DFT results

(101) surface of α-cristobalite SiO$_{2}$ with a single-silanol density of 4.9 nm⁻², etch step (*O)3SiBr + HCl(g) → (*O)2SiBrCl + *OH (HCl breaking the Si-O back bond), 1.63 nm² supercell | RPBE//r²SCAN+rVV10 (remark: r2SCAN+rVV10 missed its lab check on barriers) | activation barrier (from the adsorbed state) 1.83 eV | transition-state energy (relative to the separated reactants) 1.76 eV | reverse barrier 0.39 eV
otherwise clean Si(001)-2×1, strained by +1.5% in its plane, reaction SiH3* → SiH2* + H* (decomposition of an adsorbed fragment; the group's H moves to a surface Si atom that is three or more bonds from its site, and its Si atom bonds to a surface Si atom that is two bonds from its site) at the two atoms of one dimer (Si-SiH3 and Si-H), 2.44 nm² cell | RPBE//r²SCAN+rVV10 (remark: r2SCAN+rVV10 missed its lab check on barriers; a bare dimer is flat rather than buckled in some state; a lower path may exist; a spin crossing wasn't calculated; on this stretched face a flat dimer may be lower) | activation barrier 1.12 eV | reverse barrier 1.41 eV